Calculated properties

Pnma LaGaO₃(110) deposited on P6₃mc BeO(0001)B, lattice match 2 | r2SCAN+rVV10 | separation work: 1.98 J m⁻² | shortest interatomic distance across the interface: 1.58 Å | interface dipole barrier: -1.95 eV